DFT results

thermal ALD of RuSi using RuCl4 followed by Si2H6 on Ru/Si-terminated CsCl-type RuSi(110), doses: 10 Pa for 2 s then 100 Pa for 10 s, with 5 s purges
functional: a mean-field microkinetic model on r²SCAN+rVV10//rev-vdW-DF2 (worse than guessing on published processes)
remark: this model missed its lab check; growth from the precursor alone may be false; some by-products' volatility is assumed; the precursor may be bound too weakly, as this method favours another spin; near this end, the cycles swing, perhaps falsely, and their mean is taken
low-temperature edge of the ALD window for temperatures scanned from 50 to 400 °C: 125 °C

GaN, antisite gallium on the nitrogen sublattice, charge 0, spin 1, about C3v symmetry, nucleus: Ga with 4 N at 1.93 to 1.96 Å, 4.98 Å from the atom with the most spin, mean of 6 alike
functional: r²SCAN on HSE06 geometries
remark: the isotropic part lacks core polarization; in a test radical the isotropic part was over 25% off the all-electron value
⁶⁹Ga isotropic hyperfine coupling: 27.2 MHz
⁶⁹Ga anisotropic hyperfine parameter b (A∥ = a + 2b): 2.04 MHz

InGaZnO4 (R3m) with Ti on 4% of the Ga sites (4.9×10²⁰ cm⁻³), crystal with Ga and Zn in separate layers, periodic array of neutral dopants, at the undoped r2SCAN lattice, no spin-orbit coupling
functional: TASK on r²SCAN geometries
remark: not checked against measurements
EF − E_CBM: 0.703 eV

NiAl in Pm-3m, S trapped at a vacancy of Al, S next to 8 Ni and 6 Al
functional: RPBE on rescaled r²SCAN geometries
remark: not checked against measurements; the lone vacancy reconstructs, with one Ni atom moved from its own site to a site of Al
vacancy trapping energy of interstitial sulfur neglecting zero-point energy (positive when trapping is favorable): 3.34 eV
Eb(S–vacancy) for interstitial S (positive = bound, incl. r²SCAN ZPE): 3.40 eV

gaseous TiI3, name: titanium triiodide
functional: ωB97M-V//ωB97X-D3(BJ)
remark: unsure, as CCSD(T) disagrees
vertical ionisation energy (VIE): 8.74 eV

an adlayer of HCOO on Co(0001), 0.85 nm² cell
functional: rev-vdW-DF2
remark: not checked against measurements
mean energy of formation per adspecies at a surface density of 8.2 nm⁻², relative to H2O(g), CH4(g) and H2(g): 1.19 eV
mean energy of formation per adspecies at a surface density of 9.4 nm⁻², relative to H2O(g), CH4(g) and H2(g): 1.46 eV
mean energy of formation per adspecies at a surface density of 10.6 nm⁻², relative to H2O(g), CH4(g) and H2(g): 1.70 eV

(0001) face of ruthenium with 25% of its hcp hollows filled by oxygen in a 2×2 superstructure, N atom (in C2H6N; bonded to 2 C, and to 2 Ru of the surface) of the adsorbed product of the step SiMe3(NMe2) → SiMe3* + NMe2*, adsorbed at a surface density of 0.99 × 10¹⁴ per cm²
functional: r²SCAN+rVV10
remark: the product may have lower forms
minimum N–C bond length: 1.46 Å
maximum bond distance r_max(N–C): 1.47 Å
shortest N–Ru bond length to the surface: 2.13 Å
longest N–Ru bond length to the surface: 2.14 Å
vertical distance above the highest heavy atom of the adsorbate-free surface: 0.6 Å

initially bare amorphous HfO2 surface after substitution of 2 Br for each of 2.5 O atoms per nm², A = 1.20 nm² per surface cell
functional: r²SCAN+rVV10
remark: a rebuilt layer, which a real surface needn't reach; one patch of a glass that a learned potential made
vacuum-level shift ΔE_vac from the unmodified surface, with the slab-interior potential as reference: 0.39 eV

Al(111) slab, initially bare, with Cl surface coverage of 7.3 atoms per square nanometre, reaction HCl(g) → Cl(surface) + 1/2 H2(g), A = 0.83 nm² per surface cell
functional: RPBE//r²SCAN+rVV10
remark: r2SCAN+rVV10 missed its lab check; a rebuilt layer, which a real surface needn't reach
average reaction energy from zero to this coverage: -0.99 eV

alpha-quartz SiO2 in #154, complex of gallium at the silicon position and phosphorus at the silicon position, charge -1, spin 1/2, about C1 symmetry, nucleus: O with 2 Si at 1.62 Å, 4.13 Å from the atom with the most spin
functional: r²SCAN on HSE06 geometries
remark: this charge is never the stable one
e²qQ/h for ¹⁷O: -4.72 MHz
spin density integrated over the atom's Voronoi cell: 0.011 electrons

amorphous In-Ga-Zn oxide (In:Ga:Zn = 1:3:6), O atom (bonded to 4 Zn; 3.65 Å from the defect) at an O vacancy holding one H (charge -1; as H on metal; the missing O was bonded to 1 Ga and 3 Zn; nearest metals Ga at 1.8 Å, Zn at 1.9 Å, Zn at 2.2 Å, Zn at 2.6 Å and Zn at 3.3 Å)
functional: DFT (r2SCAN)
remark: not checked against measurements; a learned potential made the glass; metals trap two of the electrons, and in HSE06 such forms are almost never as stable as charge +1; without the cell's charged background, about 0.2 eV higher per unit of positive charge; with the core hole its sign may differ
O 1s XPS binding energy shift (initial-state approximation) referenced to the mean of all O sites in the defect-free film: -0.05 eV
ΔEB(O 1s, initial state) with respect to the same site in the defect-free cell: 0.16 eV

amorphous indium zinc oxide with an atomic In:Zn ratio of 1:3, O atom (neighbours Zn at 1.89 Å (which has 4 O), Zn at 1.98 Å (5 O), In at 2.13 Å (6 O), In at 2.22 Å (4 O); 3.19 Å from the defect) at an O vacancy (charge 0; the missing O was bonded to 2 In and 2 Zn; nearest metals Zn at 1.5 Å, In at 1.9 Å, In at 2.4 Å, Zn at 2.6 Å and Zn at 3.0 Å)
functional: DFT (r2SCAN)
remark: not checked against measurements; a learned potential made the glass; it may ionize in a larger cell; includes a lasting rearrangement of the glass; with the core hole its sign may differ
O 1s XPS binding energy shift (initial-state approximation) referenced to the mean of all O sites in the defect-free film: -0.24 eV
ΔEB(O 1s, initial state) with respect to the same site in the defect-free cell: -0.33 eV